A freestanding 0.76-nm-diameter nanowire oriented along the [100] direction of hafnium nitride in Fm-3m, #225 (18 atoms per repeat, as Hf9N9) was studied in RPBE on rescaled r2SCAN geometries (remark: this method missed its lab check on elements' work functions), where its work function equals 2.47 eV.
Within rev-vdW-DF2, the decomposition of surface-bound RuCl2(CO)3 to surface-bound RuCl(CO)3 and Cl on Ru(0001) with 7.9 coadsorbed O atoms per nm² (1.02 nm² cell) (remark: this method missed its lab check on clean surfaces' barriers; the barrier may be too high, as the path starts above the reactants' lowest state) is found to have an activation barrier from the adsorbed reactant of 0.74 eV, an energy of the transition state relative to the gas-phase reactant of -2.12 eV and an energy of the transition state less that on the clean surface, both relative to the gas of 2.68 eV.